Calculated properties

Calculations on one impact of a neutral 15 eV Ar atom on Si(100)-2×1 fully covered by F-Si-Si-F dimers (incident along the normal, aimed at a point 0.1 Å from the highest atom, which is F, on a line that passes 0.11 Å from F 1.5 Å above the top and 0.60 Å from Si at the top, slab at 0 K, at the moment of the greatest force on the projectile) with r2SCAN molecular dynamics (remark: the total energy wasn't well conserved; one trajectory, not a mean) yield a projectile KE of 6.12 eV.